Computed values

V_O + F near the interface of a-HfO₂ on a-Al₂O₃, 5.5 Å from interface 1 on the amorphous HfO₂ side
functional: HSE06
remark: one site in one model; shallow levels aren't counted; includes a wider rearrangement of the stack
equilibrium charge state over the entire bandgap of amorphous HfO₂: 1 e